DFT results

InAlPAs in P3m1, +1% biaxial strain parallel to (0001) by DFT-PBEsol (remark: without LO-TO splitting) → highest phonon wavenumber at q = 0 (without LO–TO splitting) 404 cm^-1
AlGaMgO₄ in R3m, +2.4% biaxial strain parallel to (112̄0) by PET-MAD-S 1.6 (machine-learned potential) → strain energy 9.053 meV/atom, average in-plane stress (tensile positive) 5.744 GPa
NdAuPb in P6₃mc by WC → electronic DOS in a window of about ±0.2 eV centered on the Fermi energy 5.649 states/eV per atom, near-E_F spin polarization 94.68 %, largest local spin magnetic moment μ_spin 3.287 μB
TiNiCuCd in P4mm by MACE-MPA-0 (machine-learned potential) → lowest zone-center optical phonon frequency (negative if imaginary) 93.83 cm^-1
ordered Sn₀.₅Si₀.₁₂₅Ge₀.₃₇₅ in Cm, +1.5% biaxial strain parallel to (001) by DFT-PBEsol → distance from Si to its farthest first-shell neighbor 2.630 angstrom, ε_zz (z normal to the (001) plane) -1.155 %
RbSrBr2I in P4/mmm by DFT-PBE → lowest zone-center optical phonon frequency (negative if imaginary) -36.60 cm^-1
Au₂SnSe₃ in Imm2 by PET-MAD-S 1.6 (machine-learned potential) → B_0 39 GPa
Ga₂AlP₃ in P3̄m1 by DFT (LDA) → formation energy per atom -0.16 eV per atom